DFT (r2SCAN) predicts that a Zn atom (bonded to 5 O; to 4 O without the defect; 3.57 Å from the defect) at an O vacancy (charge 0; the missing O was bonded to 1 Ga and 2 Zn; nearest metals Zn at 1.6 Å, Zn at 1.6 Å, Ga at 1.6 Å, Zn at 3.2 Å and Zn at 3.4 Å) in a-GaZnO (Ga:Zn = 1:5) (remark: not checked against measurements; a learned potential made the glass; with the core hole its sign may differ) has an initial-state chemical shift of the Zn 1s binding energy from its mean in the defect-free film of -0.37 eV and an initial-state ΔBE(Zn 1s) vs. the same atom without the defect of 0.04 eV.
DFT (r2SCAN) gives a Zn atom (neighbours O at 1.98, 2.00, 2.17 and 2.18 Å; H at 1.67 Å; nearest metal Zn at 2.64 Å; 1.67 Å from the defect) at an O vacancy with one H 2.6 Å away (charge -1; as H on metal; the missing O was bonded to 3 In and 1 Zn; the metals nearest to the vacant site are In at 1.8 Å, Zn at 2.3 Å, In at 2.3 Å, In at 2.6 Å and Zn at 2.8 Å) in amorphous indium gallium zinc oxide with an atomic ratio of In:Ga:Zn = 2:1:3 (remark: not checked against measurements; a learned potential made the glass; it may ionize in a larger cell; metals trap two of the electrons, and in HSE06 such forms are almost never as stable as charge +1; without the cell's charged background, about 0.2 eV higher per unit of positive charge; with the core hole its sign may differ) an initial-state chemical shift of the Zn 1s binding energy from its mean in the defect-free film of 0.33 eV and an initial-state ΔBE(Zn 1s) vs. the same atom without the defect of -0.27 eV.
DFT (r2SCAN) gives a Zn atom (bonded to 4 O; 3.49 Å from the defect) at an O vacancy holding one H (charge +1; as H on metal; the missing O was bonded to 2 Ga and 1 Zn; nearest metals Ga at 1.6 Å, Ga at 2.0 Å, Zn at 2.5 Å, Zn at 3.1 Å and Zn at 3.3 Å) in amorphous Ga-Zn oxide (Ga:Zn = 1:1) (remark: not checked against measurements; a learned potential made the glass; without the cell's charged background, about 0.2 eV higher per unit of positive charge; with the core hole its sign may differ) an initial-state chemical shift of the Zn 1s binding energy from its mean in the defect-free film of 0.34 eV and an initial-state ΔBE(Zn 1s) vs. the same atom without the defect of -0.11 eV.
DFT (r2SCAN) predicts that a Zn atom (bonded to 5 O; to 3 O without the defect; 2.26 Å from the defect) at an O vacancy with one H 4.6 Å away (charge +1; as H on metal; the missing O was bonded to 1 In and 3 Zn; the metals nearest to the vacant site are Zn at 1.9 Å, Zn at 2.3 Å, In at 2.6 Å, Zn at 2.9 Å and Ga at 3.2 Å) in a-InGaZnO4 model prepared by cooling at 270 K/ps (remark: not checked against measurements; a learned potential made the glass; includes a lasting rearrangement of the glass; without the cell's charged background, about 0.2 eV higher per unit of positive charge; with the core hole its sign may differ) has an initial-state chemical shift of the Zn 1s binding energy from its mean in the defect-free film of -0.28 eV and an initial-state ΔBE(Zn 1s) vs. the same atom without the defect of -0.98 eV.
DFT (r2SCAN) gives a Zn atom (bonded to 4 O; 3.33 Å from the defect) at an O vacancy with one H 2.0 Å away (charge -1; as H on metal; the missing O was bonded to 3 In and 1 Zn; the metals nearest to the vacant site are Zn at 1.5 Å, In at 2.0 Å, In at 2.3 Å, In at 2.8 Å and In at 3.0 Å) in a-InZnO (In:Zn = 1:1) (remark: not checked against measurements; a learned potential made the glass; it may ionize in a larger cell; metals trap two of the electrons, and in HSE06 such forms are almost never as stable as charge +1; without the cell's charged background, about 0.2 eV higher per unit of positive charge; with the core hole its sign may differ) an initial-state chemical shift of the Zn 1s binding energy from its mean in the defect-free film of 0.16 eV and an initial-state ΔBE(Zn 1s) vs. the same atom without the defect of -0.05 eV.
DFT (r2SCAN) predicts that a Zn atom (bonded to 4 O; 2.53 Å from the defect) at an O vacancy (charge +2; the missing O was bonded to 5 Zn; nearest metals Zn at 2.0 Å, Zn at 2.1 Å, Zn at 2.1 Å, Zn at 2.5 Å and Zn at 2.5 Å) in a-InZnO (In:Zn = 1:2) (remark: not checked against measurements; a learned potential made the glass; includes a lasting rearrangement of the glass; without the cell's charged background, about 0.2 eV higher per unit of positive charge; with the core hole its sign may differ) has an initial-state chemical shift of the Zn 1s binding energy from its mean in the defect-free film of 0.52 eV and an initial-state ΔBE(Zn 1s) vs. the same atom without the defect of 0.23 eV.
DFT (r2SCAN) gives a Zn atom (bonded to 4 O; 3.86 Å from the defect) at interstitial H (charge +1; as a hydroxyl; nearest metals Zn at 2.4 Å, Ga at 2.4 Å, Zn at 2.5 Å, Zn at 2.7 Å and Ga at 2.9 Å) in a-GaZnO (Ga:Zn = 1:2) (remark: not checked against measurements; a learned potential made the glass; without the cell's charged background, about 0.2 eV higher per unit of positive charge; with the core hole its sign may differ) an initial-state chemical shift of the Zn 1s binding energy from its mean in the defect-free film of 0.19 eV and an initial-state ΔBE(Zn 1s) vs. the same atom without the defect of -0.14 eV.
DFT (r2SCAN) predicts that a Zn atom (bonded to 5 O; 3.41 Å from the defect) at an O vacancy holding one H (charge -1; as H on metal; the missing O was bonded to 2 In and 2 Zn; nearest metals Zn at 1.9 Å, In at 1.9 Å, Zn at 2.1 Å, In at 2.4 Å and Zn at 2.7 Å) in amorphous In-Zn oxide (In:Zn = 1:3) (remark: not checked against measurements; a learned potential made the glass; it may ionize in a larger cell; metals trap two of the electrons, and in HSE06 such forms are almost never as stable as charge +1; without the cell's charged background, about 0.2 eV higher per unit of positive charge; with the core hole its sign may differ) has an initial-state chemical shift of the Zn 1s binding energy from its mean in the defect-free film of -0.27 eV and an initial-state ΔBE(Zn 1s) vs. the same atom without the defect of -0.06 eV.